DFT results

Calculations on LiBTe2 (space group I-42d) with r²SCAN yield a total magnetic moment per atom of 0.00 μB/atom.